First-principles data

- LaPtInGa2 [P4/nmm]: HISS+SOC density of states within about 0.2 eV of the Fermi level 0.347 states/eV per atom
- Ti<sub>5</sub>Si<sub>3</sub> (titanium silicide) [#140], neutral Ti vacancy (V<sub>Ti</sub>) (14-fold site), cell size N<sub>atoms</sub> = 32: DFT (LDA) density of states within about 0.4 eV of the Fermi level 1.028 states/eV per atom
- Nb5WC3N3 [P3m1], O substituting for N (site 2 of 3), 1 in 12: DFT-HSE06 density of states within about 0.4 eV of the Fermi level 0.267 states/eV per atom
- HfAg<sub>2</sub>S<sub>2</sub>Se [#12]: DFT-HSE06 lattice constant a 19.59 Å, lattice constant b 3.848 Å, lattice constant c 7.378 Å, density 6.418 g/cm³, mean distance to the nearest neighbour 2.474 Å, β of the conventional cell 90.82 °
- TmPtP [P-6m2]: PBEsol+U+SOC calculated band gap 0.00 eV
- intermetallic WRu<sub>5</sub> [#189], (10-10) surface, 12.2 Å thick: HSE12s work function 4.40 eV
- Ag<sub>5</sub>BiTe<sub>6</sub> (silver bismuth telluride) [#12], neutral Te-on-Ag antisite defect (Te<sub>Ag</sub>) (site 1 of 3), 36-site supercell, all Δμ = 0 relative to the elemental phases: r2SCAN+SOC (remark: doubtful: it includes the strain energy of another functional's geometry) defect formation energy 0.20 eV
- Li3BaTa4O12 [Im-3], neutral Ta-on-Li antisite, 40-atom cell: DFT-HSE06 density of states within about 0.4 eV of the Fermi level 0.219 states/eV per atom
- Hf<sub>3</sub>FeN (hafnium iron nitride) [#63], substitutional Al on the Fe site (Al<sub>Fe</sub>), 1-in-6 replacement: DFT-HSE06 (remark: doubtful: it includes the strain energy of another functional's geometry) substitution energy -1.01 eV
- intermetallic WPtCu [#129]: PET-OMat-S (machine-learned potential) energy of formation -0.15 eV/atom
- In2Ga2BAs5 [Cm], neutral In interstitial, 50-atom cell: DFT (LDA) (remark: doubtful) net spin moment of the cell 0.000 μB, largest spin moment on one atom 0.000 μB
- Mn<sub>3</sub>FeSn<sub>2</sub>F<sub>12</sub> (manganese iron tin fluoride) [#5]: MACE-MPA-0 (machine-learned potential) volume 16.0 Å³/atom
- TaPtSe5 [Cmcm]: rev-vdW-DF2 volume 22.7 Å³/atom
- BeHgS<sub>2</sub> (beryllium mercury sulfide) [#115], substitutional Al on the Hg site (Al<sub>Hg</sub>), 1-in-8 replacement: DFT-r2SCAN lattice constant a 3.699 Å, lattice constant c 5.665 Å, mean distance from the doped site to its 4 nearest neighbours 2.289 Å, change in volume per atom -0.553 %
- Fr<sub>2</sub>RbLuF<sub>6</sub> (francium rubidium lutetium fluoride) [#225], (110) surface, 13.6 Å thick: DFT-r2SCAN ionization energy 6.44 eV
- intermetallic Fe<sub>6</sub>Co<sub>5</sub>NiPt<sub>2</sub> [#38]: EAM (force field) transverse speed of sound in a polycrystal 2.565 km/s, elastic Debye temperature 380.2 K
- Sr<sub>3</sub>Ga<sub>2</sub>O<sub>6</sub> (strontium gallium oxide) [#139], (101) surface, 7.6 Å thick: SevenNet-l3i5 (machine-learned potential) surface energy 0.73 J/m2
- intermetallic Ba<sub>3</sub>SrPt<sub>3</sub> [#148], neutral Sr self-interstitial (Sr<sub>i</sub>), cell size N<sub>atoms</sub> = 28: DFT-PBEsol density of states within about 0.4 eV of the Fermi level 0.488 states/eV per atom
- intermetallic Co<sub>6</sub>GaAl<sub>5</sub> [#65], (010) surface, 6.0 Å thick: r2SCAN+rVV10 density of states within about 0.2 eV of the Fermi level 0.773 states/eV per atom
- Ga2Al2AsSb3 [C2]: DFT (LDA) calculated widest gap near the Fermi level 0.529 eV, calculated gap between filled and empty levels 0.529 eV
- ScIn<sub>3</sub>GaN<sub>5</sub> (scandium indium gallium nitride) [#44]: r2SCAN+D3(BJ)-ATM volume 14.4 Å³/atom
- BaSr4Ca8 [C2/m]: DFT-r2SCAN bulk modulus 14 GPa
- CdCu<sub>2</sub>SiSe<sub>4</sub> [#31], substitutional O on the Se site (O<sub>Se</sub>) (site 2 of 3), 1-in-16 replacement: r2SCAN+D3(BJ) calculated widest gap near the Fermi level 0.778 eV, calculated gap between filled and empty levels 0.778 eV
- Cs<sub>4</sub>Bi<sub>2</sub>O<sub>5</sub> (cesium bismuth oxide) [#8]: SCAN+rVV10 mean electron mass 1.30 m_e